SevenNet-l3i5 (machine-learned potential) run on tetragonal Pb4S2Se3Zn (I-4m2) finished: formation energy = -0.4 eV per atom